DFT results

Ir2NiO6(001) surface in P4_2/mnm, 18.5 Å thin film; hybrid DFT (HSE06); theoretical band gap 0.00 eV
AlNi2V in P4/mmm, neutral vanadium-on-Ni antisite, 32-atom cell, chemical potentials of the pure elements; DFT (r2SCAN); defect formation energy 0.85 eV